{"compound": "NbMo2", "space_group": "P4/nmm", "method": "r2SCAN", "theoretical density [g/cm3]": 9.624, "avg. NN distance rNN [Å]": 2.748, "a [Å]": 3.188, "length of lattice vector c [Å]": 9.671, "average distance from the Nb site to its 14 nearest neighbors [Å]": 2.985}